DFT results

Q: What does HSE06 hybrid DFT give for Mg on In's site next to Mo on In's site in bixbyite In2O3 [Ia-3] (charge +1, spin 1/2, on the In site with 6 O at a mean 2.18 Å and the In site with 6 O at a mean 2.19 Å, about C1 symmetry)?
A: The total spin-up minus spin-down population of the In atoms is 0.03 electrons, the total spin-up minus spin-down population of the Mg atoms is 0.00 electrons, the total spin-up minus spin-down population of the Mo atoms is 0.82 electrons and the total spin-up minus spin-down population of the O atoms is 0.15 electrons.